Calculated properties

## Rh₆CoV₃ (#11)
r2SCAN meta-GGA results
3d orbital population per V atom (occupied states): 3.8
vanadium 3d band centre (filled states only, Fermi level at zero): -2.21 eV
3d orbital population per Co atom (occupied states): 7.7
cobalt 3d band centre (filled states only, Fermi level at zero): -2.68 eV
4d orbital population per Rh atom (occupied states): 8.2
rhodium 4d band centre (filled states only, Fermi level at zero): -3.21 eV

## Ru2HfSi (Cmcm)
r2SCAN meta-GGA results
4d orbital population per Ru atom (occupied states): 7.4
ruthenium 4d band centre (filled states only, Fermi level at zero): -2.76 eV
5d orbital population per Hf atom (occupied states): 2.9
hafnium 5d band centre (filled states only, Fermi level at zero): -2.86 eV
3p orbital population per Si atom (occupied states): 2.7
silicon 3p band centre (filled states only, Fermi level at zero): -4.36 eV